r2SCAN gives interstitial Na in Ba4(CN2)N2 (Pnma) (remark: may include the filling of a band) an Eb of one added Na atom of -2.00 eV and a voltage for inserting one sodium atom of -2.00 V.

r2SCAN gives a sodium interstitial defect in HgZn3O4 (#31) (remark: may include the filling of a band) an Eb of one added Na atom of 0.31 eV and a voltage for inserting one sodium atom of 0.31 V.

r2SCAN predicts that a sodium interstitial defect in CuGe12Si16P3 (#1) (remark: may include the filling of a band) has an Eb of one added Na atom of -1.10 eV and a voltage for inserting one sodium atom of -1.10 V.